Formula, Case, Method, Remark, "Nearest-neighbour P–Zr distance, charge state -3 [Å]"
polar orthorhombic zirconium oxide, interstitial P, r2SCAN, the guest may have taken a host atom's site; this charge state isn't settled, 2.38